Calculated properties

- B2 cobalt monosilicide, In dopant on a Co site (In_Co), 12.5% In: DFT-LDA density of states within about 0.4 eV of the Fermi level 0.750 states/eV per atom, largest spin moment on one atom 0.000 μB, spin polarisation near the Fermi level -1.93 %
- Mg₂Cu₃P (P6₃/mmc): DFT (PBEsol) density of states within about 0.4 eV of the Fermi level 0.232 states/eV per atom
- TaMoN (P4/nmm), Re dopant on a Ta site (Re_Ta), 1 in 8: DFT (PBEsol) density of states within about 0.4 eV of the Fermi level 0.330 states/eV per atom
- Ca₅Pt₂ (C2/c): vdW-DF3-opt1 density of states within about 0.4 eV of the Fermi level 0.550 states/eV per atom
- Cu₃AlTe₄ (I-42m): r2SCAN meta-GGA density of states within about 0.4 eV of the Fermi level 0.559 states/eV per atom
- Zr5TiZn6 (Cmmm): r²SCAN+rVV10 density of states within about 0.4 eV of the Fermi level 0.477 states/eV per atom
- RuPt₁₄Pd (P4/mmm): HSE06 hybrid DFT density of states within about 0.4 eV of the Fermi level 1.106 states/eV per atom
- V2Ru3 (I4/mmm), Zr substituting for V, 1 in 10: DFT-LDA density of states within about 0.4 eV of the Fermi level 0.923 states/eV per atom
- Zr₃GaO (Cmcm): MS-PBEl density of states within about 0.4 eV of the Fermi level 0.556 states/eV per atom
- WPt₂Cu (P4/mmm): N12 density of states within about 0.4 eV of the Fermi level 0.509 states/eV per atom
- full-Heusler MnCo₂Ge, As dopant on a Co site (As_Co), 6.25% As: DFT (PBEsol) density of states within about 0.4 eV of the Fermi level 0.453 states/eV per atom, spin polarisation near the Fermi level 35.22 %, net spin moment of the cell 40 μB, largest spin moment on one atom 3.039 μB
- Ni5Al2Ge (C2/m), Cu substituting for Al, 1 in 8: DFT (PBEsol) (remark: doubtful: the average over energy may be far from the value at the Fermi level itself, and can even change the other way) density of states within about 0.4 eV of the Fermi level 0.608 states/eV per atom